Formula  Space group  Functional  Theoretical band gap [eV]
AcFeN2  P3121  HSE  2.36
Mg₂SBr₂  P3̄m1  r2SCAN+rVV10  4.51